{"formula": "aqueous reaction of HF₂⁻ and NH₄⁺ with Si(OH)₃-N(SiH₃)₂ (a model cluster for Si3N4) that breaks the Si–N bond", "case": "1 M pre-complexed etchant, +3 explicit H2O, associative route", "xc": "r2SCAN-D4/SMD//B3LYP-D4", "remark": "this method missed its lab check", "G_rel of the product complex (25 °C, reference: infinitely separated reactants) [kJ/mol]": -30.1}
{"formula": "gaseous Ta(NMe2)", "case": "name: (dimethylamido)tantalum", "xc": "PBE0-D3(BJ)//ωB97X-D3(BJ)", "electronic spin-state splitting E_quintet − E_triplet [eV]": 0.16}
{"formula": "decomposition of chemisorbed or physisorbed CH₃N to surface-bound CH₂N and H on Al/Ni-terminated NiAl(110)", "xc": "rev-vdW-DF2", "remark": "this method missed its lab check", "activation energy (Ea) relative to the adsorbed reactant state [eV]": 0.98}
{"formula": "hydroxylated (101) surface of α-cristobalite SiO₂, 4.9 OH nm⁻², all single silanols", "case": "reaction O-SiMe3* + Sn(NMe2)4 → O-Sn(NMe2)3* + SiMe3(NMe2) (inhibitor's displacement; following O-H* + SiMe3(NMe2) → O-SiMe3* + HNMe2; the grafted Si is bonded to one O of the surface), lateral cell area of 1.63 nm²", "xc": "HSE06-D3(BJ)//r2SCAN+rVV10", "remark": "not checked against measurements; includes a rearrangement after desorption", "product desorption energy [eV]": -0.34}
{"formula": "amorphous GaZnO_x (Ga/Zn = 5/1)", "case": "O atom (bonded to 3 Ga; 2.80 Å from the defect) at an O vacancy holding two H (charge +2; as one H on metal and a hydroxyl; the missing O was bonded to 2 Ga and 2 Zn; nearest metals Ga at 1.8 Å, Zn at 2.2 Å, Ga at 2.3 Å, Zn at 2.5 Å and Ga at 3.2 Å)", "xc": "LAK on r2SCAN geometries", "remark": "such values missed their lab check; a learned potential made the glass", "NQCC C_Q for ¹⁷O [MHz]": 6.02}
{"formula": "Ge wet-etch step modeled by Ge-Ge cleavage of the Ge(GeH₃)₃-GeH₃ cluster with HF in water", "case": "direct mechanism with no adduct intermediate, 3 additional explicit waters, etchant concentration 1 mol/L", "xc": "r2SCAN-D4/SMD//B3LYP-D4", "remark": "this method missed its lab check", "free energy of the pre-reaction complex with respect to the isolated reactants at 25 °C [kJ/mol]": 27.3, "G(TS) − G(separated reactants) at 25 °C for forming Ge-F, breaking Ge-Ge and transferring 4 H [kJ/mol]": 171.6, "G_rel of the product complex (25 °C, reference: infinitely separated reactants) [kJ/mol]": 53.5}
{"formula": "gas-phase ion-pair formation e⁻ + Mo(NtBu)2Br2 → Mo(NtBu)2Br⁺ + Br⁻ + e⁻", "xc": "r2SCAN-D4//ωB97X-D3(BJ)", "remark": "not checked against measurements", "reaction threshold energy from thermochemistry at 0 K [eV]": 7.53}
{"formula": "the gas-phase reaction SiHMe(OEt)2 → SiH(OEt)2 + Me", "xc": "CCSD(T)//PBE0-D3(BJ)", "BDE_298 [kJ/mol]": 397.2}
{"formula": "the reaction 13/4 IrSi(s) + [IrCl3]2(g) → 7/4 Ir3Si(s) + 3/2 SiCl4(g)", "xc": "r2SCAN+rVV10//rev-vdW-DF2", "remark": "this method missed its lab check, putting depositions too far uphill", "E_elec(products) − E_elec(reactants) [eV]": -6.82, "ΔrG at 200 °C, pi = 1 bar for every gas [eV]": -6.98, "ΔrG at 300 °C, pi = 1 bar for every gas [eV]": -7.01, "ΔrG at 400 °C, pi = 1 bar for every gas [eV]": -7.03}
{"formula": "bare m-HfO₂(001) in a rearranged geometry after 1:2 exchange of oxygen for fluorine at 2.8 O sites/nm²", "case": "reaction O(surface) + F2(g) → 2 F(surface) + 1/2 O2(g), A = 1.05 nm² per surface cell", "xc": "HSE06//r2SCAN+rVV10", "remark": "not checked against measurements", "mean ΔE_rxn from zero up to this coverage [eV]": -5.76}
{"formula": "polar orthorhombic (Pca21) ZrO2 with Lu on 12.5% of the cation sites and compensating vacancies on 3.12% of the O sites", "case": "stress-free, one quasi-random Zr28Lu4O62 cell", "xc": "HSE06", "remark": "not checked against measurements; the polar phase is strongly distorted; uncertain, as one strain is very soft", "Hill bulk modulus, BH [GPa]": 201, "shear modulus (Voigt–Reuss–Hill average) [GPa]": 86}
{"formula": "low-density a-InGaZnO₄ (ρ = 5.53 g/cm³)", "case": "In atom (with a share of the trapped electrons; neighbours O at 2.13, 2.19, 2.20 and 2.31 Å; nearest metal Zn at 2.52 Å; 3.7 Å from the defect) at an O vacancy holding one H (charge -1; as H on metal; the missing O was bonded to 1 In, 2 Ga and 1 Zn; nearest metals Ga at 1.8 Å, In at 2.5 Å, Ga at 2.5 Å, Zn at 2.7 Å and Zn at 2.9 Å)", "xc": "r²SCAN", "remark": "such values missed their lab check, which had only other elements; a learned potential made the glass; it may ionize in a larger cell; metals trap two of the electrons, and in HSE06 such forms are almost never as stable as charge +1; includes a lasting rearrangement of the glass", "QCC C_Q for In-115 [MHz]": -295, "ηQ": 0.18}